{"formula": "triclinic PbZrCaO5", "sg": "P-1", "xc": "LDA", "average volume per atom [Å³/atom]": 13.6}
{"formula": "monoclinic SnTeSe4", "sg": "C2/m", "xc": "r2SCAN+D3(BJ)", "mean distance between the tin site and the 6 closest atoms [Å]": 2.726}
{"formula": "WNi4", "sg": "I4/m", "case": "-2% uniaxial strain along [100]", "xc": "CHGNet 0.3.0 (machine-learned potential)", "elastic strain energy [meV/atom]": 1.599, "uniaxial normal stress (compression negative) [GPa]": -2.240}
{"formula": "trigonal La2BaSe3", "sg": "P-3m1", "case": "[11-20], [0001] shear strain component = +2.4%", "xc": "PET-MAD-S 1.6 (machine-learned potential)", "remark": "without LO-TO splitting", "ω_max(Γ) [cm-1]": 177}